Calculated properties

| crystal | system | theory | remark | harmonic vibrational frequency (intensity-weighted average) [cm-1] | harmonic wavenumber with deuterium substituted for hydrogen [cm-1] |
|---|---|---|---|---|---|
| low-cristobalite SiO2(101) (single-silanol coverage: 4.9 nm⁻²) | band of the bend of CH bonded to two C and Ru (mixed with the C-C stretch of CH bonded to two C and Ru; the highest in wavenumber of 5 such; 2 modes per cell) at the reacting site before the step O-Ru(C5H5)* + HCOOH → O-Ru(O2CH)* + CpH (earlier: RuCp2 binds at O-H and loses Cp as CpH), computational cell 1.6 nm² in area | r2SCAN+rVV10 | such values missed their lab check in r2SCAN+rVV10 | 1414 | 1293 |